1. zirconium chloronitride (ZrNCl), substitutional Se impurity at the Cl site (Se_Cl) in a sheet, 1 out of 8: GGA-PBEsol lattice constant a 3.519 Å, lattice constant b 4.108 Å, height between the outermost atoms 5.821 Å, mean distance from the doped site to its 2 nearest neighbours 2.747 Å, change in area per atom 0.163 %
2. MoReS4 in Cc: r2SCAN+D3(BJ) lattice constant a 12.75 Å, lattice constant b 6.369 Å, lattice constant c 5.468 Å, density 6.410 g/cm³, mean distance to the nearest neighbour 2.376 Å, β of the conventional cell 106.7 °
3. monteponite (cadmium monoxide), substitutional N impurity at the O site (N_O), 1 out of 16: GGA-PBE lattice constant a 4.784 Å, mean distance from the doped site to its 6 nearest neighbours 2.375 Å, change in volume per atom 0.049 %
4. In3Al5Sb8 in Pm, substitutional Te impurity at the Sb site (Te_Sb) (site 4 of 8), 1 out of 16: GGA-PBEsol lattice constant a 7.732 Å, lattice constant b 4.490 Å, lattice constant c 14.77 Å, mean distance from the doped site to its 4 nearest neighbours 2.810 Å, change in volume per atom 1.103 %
5. AlBN2 in Cm, substitutional Mg impurity at the Al site (Mg_Al) (site 2 of 3), 1 out of 9: PBE+D3(BJ) lattice constant a 9.393 Å, lattice constant b 2.786 Å, lattice constant c 8.211 Å, mean distance from the doped site to its 4 nearest neighbours 2.012 Å, change in volume per atom 0.711 %
6. Nb4Ta2C3 in C2/m: GGA-PBE lattice constant a 16.28 Å, lattice constant b 3.133 Å, lattice constant c 4.979 Å, density 10.06 g/cm³, mean distance to the nearest neighbour 2.195 Å, β of the conventional cell 90.08 °
7. TiPdSi2 in Pmc2_1: GGA-PBEsol lattice constant a 3.727 Å, lattice constant b 4.756 Å, lattice constant c 6.527 Å, density 6.041 g/cm³, mean distance to the nearest neighbour 2.440 Å, shortest distance between two atoms 2.433 Å
8. InGa5N6 in P3m1, O substituting for N (site 1 of 6), 1 in 18: GGA-PBE lattice constant a 3.281 Å, lattice constant c 16.18 Å, mean distance from the doped site to its 4 nearest neighbours 2.083 Å, change in volume per atom 0.960 %
9. rock-salt yttrium(III) nitride in Fm-3m: GGA-PBE lattice constant a 4.896 Å, density 5.823 g/cm³, mean distance to the nearest neighbour 2.448 Å, shortest distance between two atoms 2.448 Å; vs measured: a = 4.877 Å (NaCl type, 296 K), density = 5.89 g/cm³ (X-ray density)
10. GaAlAs2 in P3m1, Hg substituting for Ga (site 3 of 3), 1 in 9: GGA-PBEsol lattice constant a 4.013 Å, lattice constant c 19.96 Å, mean distance from the doped site to its 4 nearest neighbours 2.601 Å, change in volume per atom 0.922 %
11. MgMnSeTe in Pm, Ga substituting for Mn, 1 in 8: GGA-PBEsol lattice constant a 6.853 Å, lattice constant b 3.964 Å, lattice constant c 6.887 Å, mean distance from the doped site to its 6 nearest neighbours 2.840 Å, change in volume per atom 0.552 %
12. Nb2AsP in Imm2, substitutional Ge impurity at the As site (Ge_As), 20% Ge-doped: GGA-PBEsol lattice constant a 3.348 Å, lattice constant b 3.419 Å, lattice constant c 11.43 Å, mean distance from the doped site to its 6 nearest neighbours 2.606 Å, change in volume per atom 0.110 %
13. GeBiSbSe4 in R3m, substitutional Sn impurity at the Bi site (Sn_Bi), 1 out of 4: rev-vdW-DF2 lattice constant a 4.034 Å, lattice constant c 39.24 Å, mean distance from the doped site to its 6 nearest neighbours 2.968 Å, change in volume per atom -1.073 %
14. cinnabar (mercury(II) sulfide), substitutional As impurity at the S site (As_S), 1 out of 12: r²SCAN lattice constant a 4.296 Å, lattice constant c 9.655 Å, mean distance from the doped site to its 2 nearest neighbours 2.500 Å, change in volume per atom 0.667 %
15. Al2PSb in P-4m2: GGA-PBEsol lattice constant a 4.106 Å, lattice constant c 5.827 Å, density 3.494 g/cm³, mean distance to the nearest neighbour 2.473 Å, mean distance from Al to its 4 nearest neighbours 2.521 Å
16. LaPd2Sb2 in P4/nmm, substitutional Ge impurity at the Sb site (Ge_Sb) (5-fold site), 25% Ge-doped: r²SCAN lattice constant a 4.598 Å, lattice constant c 10.47 Å, mean distance from the doped site to its 5 nearest neighbours 2.565 Å, change in volume per atom -3.744 %